| Compound | Space group | System | Method | Remark | Result | measured |
|---|---|---|---|---|---|---|
| hafnium niobium carbide Hf4NbC4 | I4/m, tetragonal | neutral neon interstitial defect, 36-atom simulation cell, with respect to the elemental phases | MACE-MPA-0 (machine-learned potential) | - | defect formation energy 0.05 eV | - |
| intermetallic Ir2Rh7(11-20) | P-31m, trigonal | 9.3 Å thick film | r2SCAN+SOC | - | calculated band gap 0.00 eV | - |
| Pd2AuSi4 | R-3m | (11-20) surface, 9.7 Å film | r2SCAN | - | work function 4.59 eV | - |
| Ba7SrPb2Te10 | Amm2 | - | HSE06 | - | mean distance from Ba to its 6 nearest neighbours 3.470 Å | - |
| TaAlCoCu3 | R3m | - | PBEsol | - | calculated band gap 0.00 eV | - |
| Mg2SiO4 | P-3m1, trigonal | manganese on the magnesium site (site 1 of 2), sublattice concentration 1/12 | GAM | - | calculated widest gap near the Fermi level 3.703 eV; calculated gap between filled and empty levels 3.703 eV | undoped Mg2SiO4 (forsterite, Pnma): optical gap 7.5 eV (single crystal, onset of absorption, possibly excitonic, band gap may be higher, optical transmission) |
| VTi3Si2Ge2 | Pmmm, orthorhombic | neutral titanium vacancy defect (site 3 of 3), supercell of 32 atoms | vdW-DF2 | - | density of states within about 0.4 eV of the Fermi level 0.692 states/eV per atom | - |
| lanthanum zinc silicide La4Zn3Si5 | P-6m2, hexagonal | mercury on the zinc site (site 2 of 2), sublattice concentration 1/9 | r2SCAN+SOC | doubtful: it includes the strain energy of another functional's geometry | substitution energy 0.16 eV | - |